DFT results

monoclinic HfO2 (P21/c), Ca on Hf's site next to interstitial Li, charge 0, spin 1/2, about C1 symmetry, nucleus: Hf with 7 O at 2.05 to 2.24 Å, 2.12 Å from the atom with the most spin
functional: DD-PBE0 on HSE06 geometries
remark: this charge is never the stable one; the isotropic part lacks core polarization
isotropic component of the ¹⁷⁷Hf hyperfine tensor: -14.8 MHz
axial part (A∥ − A_iso)/2 of the ¹⁷⁷Hf hyperfine tensor: -0.56 MHz